First-principles data

Task: estimate the DFT-PBEsol result for the band of the scissor of NH2 bonded to Si (mixed with the antisymmetric deformation of CH3 bonded to N; one mode per cell) at the reacting site after the step N-H* + SiMe2(NMe2)2 → N-SiMe2(NMe2)* + HNMe2 on β-Si<sub>3</sub>N<sub>4</sub>(0001) with 6.0 NH<sub>2</sub>/nm² and 6.0 NH/nm² (1.5 nm² cell) (remark: such values missed their lab check in r2SCAN+rVV10; the product may have lower forms).
Answer: harm. freq. 1458 cm^-1

Task: estimate the rev-vdW-DF2 result for the band of the O-H stretch of OH bonded to Si (3 modes per cell) on SiO<sub>2</sub>(101) (α-cristobalite) terminated by 2.4 OH and 2.4 trimethylsilyloxy groups per nm² (1.6 nm² cell) (remark: such values missed their lab check in r2SCAN+rVV10; one of several forms of this termination).
Answer: intensity-weighted band center in the harmonic approximation 3657 cm^-1

Task: estimate the DFT (r2SCAN) result for interstitial F adjacent to a Pt substitutional in diamond cubic Si (charge +1, Cs but nearly C3v symmetry, local vibrational mode: the only one found about its light atoms, mainly a stretch of Si-F) (remark: further local modes may be missing).
Answer: harm. freq. 792 cm^-1, harmonic frequency calculated in the 64-atom host supercell with one k-point 810 cm^-1 and harmonic LVM frequency ω with one ³⁰Si instead of ²⁸Si at a distance of 1.63 Å from the defect F atom 782 cm^-1

Q: What does rev-vdW-DF2 give for the band of the torsion of OH bonded to Zn (4 modes per cell) on OH-covered wurtzite ZnO(10-10) with 3.0 terminal OH nm⁻², 3.0 bridging OH nm⁻² and 3.0 H<sub>2</sub>O nm⁻² (1.3 nm² cell) (remark: such values missed their lab check in r2SCAN+rVV10)?
A: The intensity-weighted band center in the harmonic approximation is 443 cm^-1.

Q: What does HSE06 at r2SCAN's lattice give for interstitial H adjacent to substitutional P on the N site in hexagonal GaN (charge +1, Cs symmetry, local vibrational mode: the 3rd highest of 6 found about its light atoms) (remark: the structure may be metastable in r2SCAN; may lie within the host's longitudinal optical band)?
A: The harm. freq. is 763 cm^-1.

Q: What does rev-vdW-DF2 give for the band of the rock of CH3 bonded to C (mixed with the skeletal bend at N bonded to two C and Hf; skeletal bend at Hf bonded to Ge and three N; the 4th highest in wavenumber of 4 such; 2 modes per cell) at the reacting site after the step Ge-H* + Hf(NEtMe)4 → Ge-Hf(NEtMe)3* + HNEtMe on H-terminated Ge(100)-(2×1) (one H per dimer atom) (1.3 nm² cell) (remark: the product may have lower forms)?
A: The intensity-weighted band center in the harmonic approximation is 432 cm^-1.

Q: What does HSE06 at r2SCAN's lattice give for a vacancy on the O sublattice adjacent to substitutional C on the Al site in α-Al<sub>2</sub>O<sub>3</sub> (charge +1, C1 symmetry, local vibrational mode: the highest of 2, mainly a stretch of O-C) (remark: its lab check passed, but had no case like this)?
A: The harm. freq. is 1212 cm^-1.

Task: estimate the r2SCAN+rVV10 result for the band of the bend of OH bonded to two Hf (the lower in wavenumber of 2 such; one mode per cell) at the reacting site before the step Mo(CO)6 → Mo(CO)5* + CO on hydroxylated monoclinic HfO2(-111), with 2.3 terminal OH and 2.3 bridging OH per nm² (1.3 nm² cell) (remark: such values missed their lab check in r2SCAN+rVV10).
Answer: harm. freq. 943 cm^-1 and harmonic frequency ω of the deuterated analog (D for H) 686 cm^-1

Q: What does DFT (r2SCAN) give for Al on Zn's site next to interstitial O in InGaZnO4 (P2/m) (Ga and Zn ordered in rows, charge -1, C1 symmetry, local vibrational mode: the 5th highest of 5 found about its light atoms, mostly of atoms other than the defect's O and Al) (remark: its lab check passed, but had no case like this; further local modes may be missing; may lie within the host's longitudinal optical band)?
A: The harm. freq. is 737 cm^-1, the harmonic vibrational frequency with ¹⁸O substituted for ¹⁶O at the defect O atom is 735 cm^-1 and the harmonic LVM frequency with one ¹⁶O located 1.89 Å from the defect Al replaced by ¹⁸O is 721 cm^-1.

Task: estimate the ωB97X-D3(BJ) result for gaseous Sn(OH)⁻ (triplet, anion of: hydroxotin).
Answer: harmonic vibrational frequency of mode 1 of 3 (ascending order) 471 cm^-1, harmonic vibrational frequency of mode 2 of 3 (ascending order) 704 cm^-1 and harmonic vibrational frequency of mode 3 of 3 (ascending order) 3892 cm^-1

Task: estimate the PBEsol at r2SCAN's lattice result for interstitial H adjacent to substitutional B on the Si site in 4H-SiC (4H polytype, charge 0, C3v symmetry, local vibrational mode: the highest of 3, mainly a stretch of C-H).
Answer: harmonic frequency calculated in the 96-atom host supercell with one k-point 2992 cm^-1

Q: What does HSE06 at r2SCAN's lattice give for interstitial H adjacent to interstitial F in baddeleyite (ZrO<sub>2</sub>) (charge +1, C1 symmetry, local vibrational mode: the 2nd highest of 2, a bend or wag of H across its bond to O)?
A: The harm. freq. is 925 cm^-1.